Pd12Cu6Sn (R-3) | DFT-r2SCAN | Bader volume averaged over Pd sites: 15.5 Å³ | Bader volume averaged over Cu sites: 11.5 Å³ | Bader volume averaged over Sn sites: 14.5 Å³
CaTi2Rh3 (P4/mmm) | DFT-r2SCAN | Bader volume averaged over Ca sites: 13.4 Å³ | Bader volume averaged over Ti sites: 9.3 Å³ | Bader volume averaged over Rh sites: 22.4 Å³
K2Os3O5Cl7 (C2/c) | DFT-r2SCAN | Bader volume averaged over K sites: 21.7 Å³ | Bader volume averaged over Os sites: 11.9 Å³ | Bader volume averaged over O sites: 12.7 Å³ | Bader volume averaged over Cl sites: 29.4 Å³
Tl$_3$Pb$_2$NpS$_6$ (C2/m, no. 12) | r²SCAN+rVV10 | Bader volume averaged over Tl sites: 30.0 Å³ | Bader volume averaged over Pb sites: 24.4 Å³ | Bader volume averaged over Np sites: 18.4 Å³ | Bader volume averaged over S sites: 27.9 Å³
La$_2$Ir$_4$AsP$_3$ (P-4m2, no. 115) | DFT-r2SCAN | Bader volume averaged over La sites: 19.1 Å³ | Bader volume averaged over Ir sites: 19.1 Å³ | Bader volume averaged over As sites: 14.6 Å³ | Bader volume averaged over P sites: 14.9 Å³
ordered HfSb$_{0.5}$As$_{0.5}$ (P6$_3$/mmc, no. 194) | DFT-r2SCAN | Bader volume averaged over Hf sites: 15.0 Å³ | Bader volume averaged over Sb sites: 31.3 Å³ | Bader volume averaged over As sites: 25.4 Å³
Mg3Au4Zn2 (C2/m) | DFT-r2SCAN | Bader volume averaged over Mg sites: 5.8 Å³ | Bader volume averaged over Au sites: 26.1 Å³ | Bader volume averaged over Zn sites: 14.9 Å³
Cs2SiH4F2 (C2/m) | DFT-r2SCAN | Bader volume averaged over Cs sites: 34.8 Å³ | Bader volume averaged over Si sites: 3.7 Å³ | Bader volume averaged over H sites: 11.7 Å³ | Bader volume averaged over F sites: 15.2 Å³
ScNiSn$_3$ (Cmmm, no. 65) | DFT-r2SCAN | Bader volume averaged over Sc sites: 14.2 Å³ | Bader volume averaged over Ni sites: 16.5 Å³ | Bader volume averaged over Sn sites: 26.7 Å³
Cu$_2$U$_3$S$_7$ (P6$_3$, no. 173) | DFT-r2SCAN | Bader volume averaged over Cu sites: 12.1 Å³ | Bader volume averaged over U sites: 19.1 Å³ | Bader volume averaged over S sites: 22.3 Å³
Ag$_5$(SeO$_4$)F$_2$ (Amm2, no. 38) | DFT-r2SCAN | Bader volume averaged over Ag sites: 19.9 Å³ | Bader volume averaged over Se sites: 9.0 Å³ | Bader volume averaged over O sites: 13.4 Å³ | Bader volume averaged over F sites: 12.9 Å³
Cu$_2$CdCl$_4$ (P-42m, no. 111) | DFT-r2SCAN | Bader volume averaged over Cu sites: 14.8 Å³ | Bader volume averaged over Cd sites: 19.8 Å³ | Bader volume averaged over Cl sites: 28.6 Å³
PdPt4Cu (P4/mmm) | DFT-r2SCAN | Bader volume averaged over Pd sites: 13.8 Å³ | Bader volume averaged over Pt sites: 15.9 Å³ | Bader volume averaged over Cu sites: 10.1 Å³
Sc$_3$Co$_4$Al (Pmmm, no. 47) | DFT-r2SCAN | Bader volume averaged over Sc sites: 10.3 Å³ | Bader volume averaged over Co sites: 18.9 Å³ | Bader volume averaged over Al sites: 8.8 Å³
lithium perrhenate (P-1, no. 2) | DFT-r2SCAN | Bader volume averaged over Li sites: 3.2 Å³ | Bader volume averaged over Re sites: 11.7 Å³ | Bader volume averaged over O sites: 17.4 Å³
KBiZn4O7 (P63mc) | DFT-r2SCAN | Bader volume averaged over K sites: 19.1 Å³ | Bader volume averaged over Bi sites: 12.9 Å³ | Bader volume averaged over Zn sites: 10.4 Å³ | Bader volume averaged over O sites: 14.0 Å³
ScMgPd$_2$Al$_2$ (P-3m1, no. 164) | DFT-r2SCAN | Bader volume averaged over Sc sites: 11.4 Å³ | Bader volume averaged over Mg sites: 5.6 Å³ | Bader volume averaged over Pd sites: 30.0 Å³ | Bader volume averaged over Al sites: 11.9 Å³
CsAu$_2$SbSe$_4$ (I222, no. 23) | r²SCAN+rVV10 | Bader volume averaged over Cs sites: 37.9 Å³ | Bader volume averaged over Au sites: 29.5 Å³ | Bader volume averaged over Sb sites: 22.0 Å³ | Bader volume averaged over Se sites: 33.8 Å³
Sr$_2$CaSbN (P4/mmm, no. 123) | r²SCAN+rVV10 | Bader volume averaged over Sr sites: 19.6 Å³ | Bader volume averaged over Ca sites: 15.3 Å³ | Bader volume averaged over Sb sites: 54.6 Å³ | Bader volume averaged over N sites: 20.6 Å³
Hf$_2$CoNi (P4/mmm, no. 123) | DFT-r2SCAN | Bader volume averaged over Hf sites: 14.2 Å³ | Bader volume averaged over Co sites: 17.4 Å³ | Bader volume averaged over Ni sites: 17.6 Å³
CeCoSnH$_2$ (P6$_3$/mmc, no. 194) | DFT-r2SCAN | Bader volume averaged over Ce sites: 20.0 Å³ | Bader volume averaged over Co sites: 14.5 Å³ | Bader volume averaged over Sn sites: 23.7 Å³ | Bader volume averaged over H sites: 6.1 Å³
Cs$_2$LiCrI$_6$ (P-3m1, no. 164) | r²SCAN+U+rVV10 | Bader volume averaged over Cs sites: 40.3 Å³ | Bader volume averaged over Li sites: 3.9 Å³ | Bader volume averaged over Cr sites: 11.7 Å³ | Bader volume averaged over I sites: 47.8 Å³
Fe$_4$Co$_8$Al$_3$Si (R-3m, no. 166) | DFT-r2SCAN | Bader volume averaged over Fe sites: 10.6 Å³ | Bader volume averaged over Co sites: 13.7 Å³ | Bader volume averaged over Al sites: 5.2 Å³ | Bader volume averaged over Si sites: 11.8 Å³
SrMgAgIn$_2$ (Imm2, no. 44) | DFT-r2SCAN | Bader volume averaged over Sr sites: 21.5 Å³ | Bader volume averaged over Mg sites: 8.9 Å³ | Bader volume averaged over Ag sites: 32.8 Å³ | Bader volume averaged over In sites: 34.2 Å³